formula & symmetry & system & method & remark & result \\
\hline
a shorted capacitor of wurtzite AlN (0001) between Ti-ended TiN(111) electrodes & - & 8 cation planes thick, rock-salt TiN strained to fit the film, abrupt single-domain model, with 1/3 N added for each outermost cation at its top interface, polarized toward the top interface & RPBE on r²SCAN+rVV10 geometries & not checked against measurements; sensitive to spin in the reference capacitor & shift of the top interface's electron barrier from the stoichiometric interface's 0.50 eV \\
reaction 1/2 [ScBr3]2(g) + 4 SiCl4(g) + 7/2 H2(g) → ScSi(s) + 3 SiBrCl3(g) + 7 HCl(g) & - & - & r²SCAN+rVV10//rev-vdW-DF2 & this method missed its lab check, putting depositions too far uphill & electronic reaction energy 7.19 eV; reaction free energy with each gas at 1 bar (200 °C) 5.57 eV; reaction free energy with each gas at 1 bar (300 °C) 5.24 eV; reaction free energy with each gas at 1 bar (400 °C) 4.91 eV \\
rutile TiO2 with 1 La for Ti and 1 P for Ti in 16 formula units & - & lowest arrangement found, stress-free, space group P1, the ideal rutile cell's axes a ≤ b & DFT (PBEsol) & the same calculation in r2SCAN+rVV10 missed its lab check; the rutile cell is partly reconstructed; the rutile cell can't hold a distortion that may lower it; the cell is polar, so this may be a frozen ferroelectric's response; undoped rutile TiO2 comes out much too soft & soft-mode frequency along a 44 cm-1; soft-mode frequency along b 44 cm-1; soft-mode frequency along c 76 cm-1; soft-mode share of the ionic permittivity along a 0.17; soft-mode share of the ionic permittivity along b 0.19; soft-mode share of the ionic permittivity along c 0.14 \\
2H-WS$_2$ & - & hydrogen interstitial, N↑ − N↓ equivalent to 1 μB at q = 0 and 0 μB at q = -1 & r²SCAN + one-dimensional multiphonon theory with HSE06 coupling & from an extrapolated curve; such values missed their lab check badly, and real capture can be far faster & direct multiphonon capture cross-section at 300 K (electron capture at charge 0) 4.5e-15 cm² \\
H$_3$PO$_4$-induced Ga–O bond scission in Ga(OH)$_2$(H$_2$O)-OSi(OH)$_3$ (a cluster representing gallium silicate) in water & - & microsolvated by 3 extra waters, 1 mol/L etchant, metal binds the entering ligand first & ωB97M-V/C-PCM//B3LYP-D4 & this method missed its lab check; in ωB97M-V/SMD it lies below a neighboring minimum, so is no barrier from that side; includes the metal's uptake of water; the metal may hold too few waters; forms with a further bridge, which can be much lower, were left out & Gibbs energy of the first transition state relative to the separated reactants (Ga-O forms and H transfer, 25 °C) 4.6 kJ/mol; Gibbs energy of the third transition state relative to the separated reactants (H transfer, 25 °C) -36.6 kJ/mol \\
H/Si(110) at a coverage of one H on every top-layer Si atom & - & etch step Cl2(g) → Cl (on the site's neighbour Si) + Cl (on the site's own Si), with the surface's Si-Si parted (the first reaction of Cl2 near the Si-Si back bond of (*Si)(*SiH)2SiH), 1.25 nm² slab model & transition-state theory on HSE06-D3(BJ)//r²SCAN+rVV10 with a ωB97M-V cluster correction & r2SCAN+rVV10 missed its lab check on barriers; another bond may react more easily & log10 of the rate of crossing the barrier in s⁻¹ (from the gas at 1 Torr, per free site, 25 °C) -15.5; log10 of the rate of crossing the barrier in s⁻¹ (from the gas at 1 Torr, per free site, 250 °C) -7.6; log10 of the rate of crossing the barrier in s⁻¹ (from the gas at 1 Torr, per free site, 600 °C) -3.3; log10 of the rate constant of crossing the barrier in s⁻¹ (from the adsorbed state, 25 °C) -7.8 \\
(Mg, Ta)-codoped t-Hf$_{0.5}$Zr$_{0.5}$O$_2$ (P42/nmc) with dopants on 3.12% and 6.25% of cation sites, respectively & - & 0 GPa, Zr$_{15}$Hf$_{14}$Ta$_2$MgO$_{64}$ quasirandom supercell, single configuration & HSE06 on r²SCAN+rVV10 geometries & not checked against measurements; the tetragonal cell is distorted, and is tetragonal only on average & highest filled level relative to the polar Pca21 phase's (aligned at the anions) -0.11 eV; lowest empty level relative to the polar Pca21 phase's (aligned at the anions) 0.12 eV \\
ferroelectric LiNbO$_3$ & R3c & iron interstitial & hybrid DFT (HSE06) & this charge state isn't settled & distance from the Fe atom to its nearest neighbour, O (charge +6) 1.82 Å; distance from the Fe atom to its nearest neighbour, O (charge +5) 1.80 Å; distance from the Fe atom to its nearest neighbour, O (charge -2) 2.05 Å \\
dissociation of adsorbed SiBrCl$_3$ into adsorbed SiCl$_3$ and adsorbed Br on the Si-terminated (021) surface of ZrSi$_2$ (c < a < b setting) & - & - & optB88-vdW//rev-vdW-DF2 & not checked against measurements & reaction energy (each species adsorbed separately) -1.74 eV \\
detachment of PF$_3$ from surface-bound Rh(PF$_3$), with both PF$_3$ and Rh staying adsorbed, on Rh(100) & - & - & harmonic transition-state theory on r²SCAN+rVV10//rev-vdW-DF2 & the same calculation in rev-vdW-DF2 missed its lab check on barriers; the saddle is mainly another motion than the bond's breaking & log10 of the backward rate constant in s⁻¹ (300 °C, per site at unit coverages) 11.4 \\
beta-Ga2O3 & C2/m & Mo on Ga's site, charge 0, spin 3/2, on the Ga site with 6 O at a mean 2.00 Å, about Cs symmetry, nucleus: Ga with 6 O at 1.93 to 2.09 Å, 3.12 Å from the atom with the most spin, mean of 2 alike & r²SCAN on HSE06 geometries & the isotropic part lacks core polarization; in a test radical the isotropic part was over 25% off the all-electron value & isotropic ⁶⁹Ga hyperfine coupling a 44.1 MHz; axial ⁶⁹Ga hyperfine coupling b (A∥ = a + 2b) 0.74 MHz \\
hexagonal La$_2$O$_3$ & P$\bar{3}$m1 & bismuth at the lanthanum position, N↑ − N↓ equivalent to 1 μB at q = +1 and 0 μB at q = 0 & HISS & one charge is never the lowest (negative U); such values missed their lab check & vertical emission energy if radiative (electron capture at charge +1) 3.52 eV; vertical photoionization energy (electron release from charge 0) 5.56 eV \\